[PET-OMat-S (machine-learned potential)] Fe3OsB4 in Pm, +2% biaxial strain in the (001) plane, other dimensions held: E_strain = 11.42 meV/atom, mean in-plane stress σ∥ (positive = tensile) = 10.12 GPa
[r2SCAN meta-GGA] AlInZnO4 in Imma, -4.5% uniaxial strain along [010]: E_strain = 15.51 meV/atom, applied uniaxial stress (σ > 0 for tension) = -10.05 GPa
[DFT (PBE)] Ba2Si in Fm-3m, +1.5% biaxial strain in the (001) plane: E_strain = 3.102 meV/atom, mean in-plane stress σ∥ (positive = tensile) = 0.761 GPa
[PBE+D3] LuF3 in P-3m1, -1.2% uniaxial strain along [0001]: E_strain = 1.992 meV/atom, applied uniaxial stress (σ > 0 for tension) = -3.866 GPa
[rigid-ion Morse (force field)] orthorhombic perovskite TiBaO3, -1.5% biaxial strain in the (010) plane (remark: doubtful): E_strain = 6.375 meV/atom, mean in-plane stress σ∥ (positive = tensile) = -5.450 GPa
[PET-OMAD-S (machine-learned potential)] hcp Rh in P63/mmc, +0.5% uniaxial strain along [0001]: E_strain = 0.331 meV/atom, applied uniaxial stress (σ > 0 for tension) = 1.576 GPa
[PET-OMat-S (machine-learned potential)] hexagonal WSi2 in P6222, -3.6% biaxial strain in the (0001) plane: E_strain = 46.24 meV/atom, mean in-plane stress σ∥ (positive = tensile) = -16.88 GPa
[DFT (PBE)] alpha′-InAg3, +2% uniaxial strain along [001] (remark: doubtful: the k-mesh, or the interpolation on it, may be too coarse): E_strain = -1.324 meV/atom, applied uniaxial stress (σ > 0 for tension) = -0.406 GPa
[PET-OMAD-S (machine-learned potential)] ordered Sc0.25In0.5Al0.25N in P4mm, +2.4% uniaxial strain along [110], other dimensions held: E_strain = 6.016 meV/atom, applied uniaxial stress (σ > 0 for tension) = 6.721 GPa
[PET-OMat-S (machine-learned potential)] PdCrO2 in C2/m, +2% biaxial strain in the (001) plane, other dimensions held (remark: doubtful): E_strain = 8.715 meV/atom, mean in-plane stress σ∥ (positive = tensile) = 5.797 GPa
[CHGNet 0.3.0 (machine-learned potential)] β-Cu2P2O7, +0.5% biaxial strain in the (100) plane (remark: not the ground state): E_strain = 0.010 meV/atom, mean in-plane stress σ∥ (positive = tensile) = 0.125 GPa
[DFT (PBEsol)] Ga3AsP2O12 in C2, +1.6% biaxial strain in the (100) plane, other dimensions held: E_strain = 1.928 meV/atom, mean in-plane stress σ∥ (positive = tensile) = 1.425 GPa
[MACE-MPA-0+D3(BJ) (machine-learned potential)] MgBiSbSe4 in C2/m, +2% uniaxial strain along [100]: E_strain = 1.389 meV/atom, applied uniaxial stress (σ > 0 for tension) = 0.854 GPa
[Buckingham (force field)] rutile TiO2 in P42/mnm, -0.75% biaxial strain in the (001) plane: E_strain = 1.642 meV/atom, mean in-plane stress σ∥ (positive = tensile) = -3.500 GPa
[EAM (force field)] FePt2Ni9 in P4/mmm, +1% biaxial strain in the (110) plane: E_strain = 2.234 meV/atom, mean in-plane stress σ∥ (positive = tensile) = 3.142 GPa
[GFN1-xTB (tight binding)] ordered Ge0.75Si0.25 in P63mc, +3% shear strain between [0001] and [1-100]: E_strain = 2.035 meV/atom, τ_shear = 0.910 GPa
[PET-OMAD-S (machine-learned potential)] epsilon-Ag3Sn in Pmmn, +1.5% biaxial strain in the (001) plane, other dimensions held: E_strain = 4.597 meV/atom, mean in-plane stress σ∥ (positive = tensile) = 2.566 GPa
[DFT-LDA] Tl2Ba in P63/mmc, +1.5% biaxial strain in the (0001) plane, other dimensions held: E_strain = 4.770 meV/atom, mean in-plane stress σ∥ (positive = tensile) = 1.471 GPa
[MACE-MPA-0 (machine-learned potential)] In3GaTe4 in I422, +3% biaxial strain in the (001) plane: E_strain = 7.011 meV/atom, mean in-plane stress σ∥ (positive = tensile) = 1.107 GPa
[PET-OMat-S (machine-learned potential)] VS2, freestanding sheet, -1.5% uniaxial strain in its plane, at right angles to a shortest lattice vector: E_strain = 1.748 meV/atom, uniaxial stress (tension positive) = -1.359 N/m
[DFT (PBEsol)] Ge3As4 in I-43d, +0.8% biaxial strain in the (001) plane: E_strain = -0.032 meV/atom, mean in-plane stress σ∥ (positive = tensile) = -0.066 GPa
[MACE-MPA-0 (machine-learned potential)] Al2YLaO6 in R32, +0.75% biaxial strain in the (10-10) plane (remark: doubtful: the cells may differ in a second way, such as a distortion that only some of them made, so their differences needn't come from the stated change): E_strain = 0.537 meV/atom, mean in-plane stress σ∥ (positive = tensile) = 2.325 GPa
[PET-MAD-S 1.6 (machine-learned potential)] ordered SrHf0.5Ti0.5O3 in Pmm2, +3% shear strain between [010] and [100]: E_strain = 3.398 meV/atom, τ_shear = 2.787 GPa
[PW91] Zn2Hg2Cd3Te7 in R3m, +0.75% biaxial strain in the (0001) plane: E_strain = 0.787 meV/atom, mean in-plane stress σ∥ (positive = tensile) = 0.498 GPa
[AM05] cubic WO3, -0.5% biaxial strain in the (001) plane: E_strain = 1.721 meV/atom, mean in-plane stress σ∥ (positive = tensile) = -3.577 GPa
[rSCAN] NaCl-type SnSe, -1.2% biaxial strain in the (110) plane: E_strain = 2.675 meV/atom, mean in-plane stress σ∥ (positive = tensile) = -1.308 GPa
[DFT (PBE)] ordered AlP0.5As0.5 in P3m1, +1.2% biaxial strain in the (0001) plane: E_strain = 3.242 meV/atom, mean in-plane stress σ∥ (positive = tensile) = 1.961 GPa
[PET-MAD-S 1.6+D3(BJ) (machine-learned potential)] ReWNbS6, freestanding sheet, +0.5% uniaxial strain in its plane, at right angles to a shortest lattice vector: E_strain = 0.322 meV/atom, uniaxial stress (tension positive) = 0.608 N/m
[SevenNet-l3i5 (machine-learned potential)] Pt5La in P6/mmm, +3% biaxial strain in the (0001) plane: E_strain = 25.69 meV/atom, mean in-plane stress σ∥ (positive = tensile) = 6.715 GPa
[DFT (PBEsol)] AlIn2Ga3As6 in Cm, +2.4% shear strain between [001] and [010]: E_strain = 1.701 meV/atom, τ_shear = 0.923 GPa
[r2SCAN meta-GGA] ordered Cd0.5Zn0.5Se0.75Te0.25 in Cm, -4.5% biaxial strain in the (001) plane, other dimensions held (remark: doubtful): E_strain = 45.15 meV/atom
[WC] Ga2NP in P3m1, -3% biaxial strain in the (0001) plane (remark: doubtful: it includes the strain energy of another functional's geometry): E_strain = 12.63 meV/atom